Simulation summary

DFT (r2SCAN) gives LaMnOSb (P4/nmm, tetragonal) a ρ of 6.35 g/cm^3, an energy relative to the most stable decomposition products of -104 meV atom⁻¹ and an atomization energy per atom of 5.16 eV/atom. r²SCAN+U gives cubic double perovskite UZnBa$_{2}$O$_{6}$ a total magnetic moment per atom of 0.00 Bohr magnetons per atom. HSEsol predicts that ordered Mg<sub>0.2</sub>Hg<sub>0.8</sub>Te (I-4m2, tetragonal) has a computed direct band gap of 0.46 eV, a computed band gap in the presence of spin-orbit coupling of 0.17 eV, a ρ of 7.21 g/cm^3 and an energy relative to the most stable decomposition products of 5 meV atom⁻¹. hybrid DFT (HSE06) gives AsO<sub>8</sub>VY<sub>2</sub> (I-4m2, tetragonal) a highest principal lattice thermal conductivity at 300 K from the Peierls–Boltzmann equation with the HSE06 hybrid functional of 11.06 W/(m·K).